Calculated properties

formula, space group, system, functional, remark, result
MnAl, P4/mmm, "Sb substituting for Al, 1 in 16", HSE06 hybrid DFT, doubtful: it includes the strain energy of another functional's geometry, substitution energy E_sub 1.00 eV
aluminum (Al), Immm, "substitutional Nb, 1 out of 48", MACE-MPA-0 (machine-learned potential), -, substitution energy E_sub -1.19 eV
CuPS, Pnma, "neutral interstitial Cu, pure-element reservoirs, 24-atom supercell", DFT (PBEsol), -, E_f 1.50 eV
NbBC, P-6m2, -, MS-B86bl, -, average volume per atom 9.2 Å³/atom
FeRhCo2, I-4m2, "(100) surface, 3.6 Å film", r2SCAN meta-GGA, -, D(E) averaged from about 0.2 eV below to about 0.2 eV above E_F 0.621 states/eV per atom; spin polarization near E_F -53.51 %; maximum local spin moment 3.358 μB
HfAsP, P4/nmm, -, DFT-LDA, -, D(E) averaged from about 0.2 eV below to about 0.2 eV above E_F 0.345 states/eV per atom
FeCo3Ni8 (10-10), P-31m, 11.0 Å thin film, DFT (PBEsol), -, mean nearest-neighbour distance 2.399 Å; film thickness (nucleus to nucleus) 9.698 Å; shortest interatomic distance d_min 2.327 Å
BaPt2GeBi (1 0 0), P2_1/m, 9.5 Å thin film, HSE12, -, D(E) averaged from about 0.2 eV below to about 0.2 eV above E_F 0.351 states/eV per atom
Sc10Ge4N3, I4/mmm, "F dopant on a N site (site 1 of 2), 1 out of 6", optB88-vdW, -, D(E) averaged from about 0.4 eV below to about 0.4 eV above E_F 0.724 states/eV per atom
Fe2CoPt3, P2/m, -, EAM (force field), -, lowest optical phonon frequency at Γ (imaginary shown as negative) 59.09 cm-1
YMn2PN, Cmcm, "(100) surface, 7.1 Å film", r2SCAN+rVV10, -, D(E) averaged from about 0.2 eV below to about 0.2 eV above E_F 0.479 states/eV per atom; spin polarization near E_F -8.88 %; maximum local spin moment 3.163 μB
WMn2Ga (1 1 0), P4/mmm, 6.3 Å thin film, HSE06 hybrid DFT, -, D(E) averaged from about 0.2 eV below to about 0.2 eV above E_F 0.395 states/eV per atom; spin polarization near E_F -13.08 %; maximum local spin moment 3.664 μB
Ag3AsSe4, Pmn2_1, "W dopant on an As site, 1 out of 4", HSE06 hybrid DFT, -, computed largest eigenvalue gap in the neighborhood of the Fermi level 0.805 eV; computed HOMO-LUMO energy gap ΔE_HL 0.000 eV
CaAl2O4, P21/m, "Cr substituting for Al (site 2 of 2), 1 in 8", SCAN+rVV10, -, net spin magnetic moment per cell 3 μB; maximum local spin moment 2.769 μB
Y3ScO, Pm-3m, "neutral Sc vacancy, 35-atom cell", r2SCAN meta-GGA, -, D(E) averaged from about 0.4 eV below to about 0.4 eV above E_F 1.135 states/eV per atom
Hf3S4Te2, C2/m, "two-dimensional (2D) nanosheet, thickness of 2 layers", rev-vdW-DF2, -, cleavage energy 0.28 J/m^2
Hf3VTe8, R-3m, "two-dimensional (2D) nanosheet, thickness of 2 layers", HSE06+D3(BJ), doubtful, maximum local spin moment 1.916 μB
Ta3CSe3, R-3, "two-dimensional (2D) nanosheet, thickness of 2 layers", vdW-DF3-opt2, -, workfunction 4.87 eV
NiAuSn6 (10-10), R-3, 5.5 Å thin film, DFT (PBEsol), -, computed electronic band gap 0.00 eV
MnCr2TeO8 (0 1 0), Cmmm, 9.6 Å thin film, HSE06 hybrid DFT, not the ground state, IP 7.55 eV
In2Te, P-3m1, -, mBEEF, -, D(E) averaged from about 0.4 eV below to about 0.4 eV above E_F 0.300 states/eV per atom
Mg3Cd3Zn2S8, P-4, "neutral missing Zn atom (site 2 of 2), 32 atoms per supercell", HSE06 hybrid DFT, -, net spin magnetic moment per cell 2 μB; maximum local spin moment 0.310 μB
Ba2N, R-3m, -, DFT-LDA, -, D(E) averaged from about 0.2 eV below to about 0.2 eV above E_F 0.671 states/eV per atom; mean carrier speed at the Fermi energy 2.735 10⁵ m/s
Ge2SbTe4, C2/m, -, HSEsol, -, D(E) averaged from about 0.2 eV below to about 0.2 eV above E_F 0.365 states/eV per atom
rhombohedral LaNiO3, -, "Hf dopant on a La site, 1 out of 8", r2SCAN meta-GGA, -, D(E) averaged from about 0.4 eV below to about 0.4 eV above E_F 0.119 states/eV per atom; spin polarization near E_F 96.04 %; net spin magnetic moment per cell 9 μB; maximum local spin moment 1.323 μB
CoMnS3 (1 0 0), P2_1/m, 11.3 Å thin film, r2SCAN meta-GGA, -, D(E) averaged from about 0.2 eV below to about 0.2 eV above E_F 0.260 states/eV per atom; spin polarization near E_F 99.57 %; maximum local spin moment 3.745 μB
Sc3Ir2Cu, P4/mmm, -, HSE06 hybrid DFT, -, D(E) averaged from about 0.2 eV below to about 0.2 eV above E_F 0.383 states/eV per atom
strontium trisulfide (SrS3), -, "(100)-oriented slab, slab thickness of about 13 Å", r2SCAN meta-GGA, -, electron affinity χ 3.86 eV
SrCaMgP2 (1 1 0), Cmc2_1, 8.2 Å thin film, HSE06 hybrid DFT, -, IP 3.40 eV
D022 vanadium trialuminide, I4/mmm, "Ti dopant on an Al site (site 2 of 2), 1 out of 27", DFT (PBEsol), -, substitution energy E_sub 0.71 eV
Ti3Cu (1 1 0), P4/mmm, 8.1 Å thin film, DFT-LDA, -, workfunction 3.94 eV
TaWS3Se, Pm, "neutral interstitial H, pure-element reservoirs, 24-atom supercell", MACE-MPA-0 (machine-learned potential), doubtful: it includes the strain energy of another functional's geometry, E_f 0.05 eV